DFT results

InSe2 (C2/m, #12) by r²SCAN+rVV10 => magnetization M 0.00 μ_B/atom
Er2CdS4 (Fd-3m) by r²SCAN+rVV10 (remark: 4f moments left out) => magnetization M 0.00 μ_B/atom